First-principles data

1. La2RhIrB2N2 [P-4m2]: r²SCAN resistivity at 300 K (a) 18 μΩ cm, resistivity at 300 K (c) 21 μΩ cm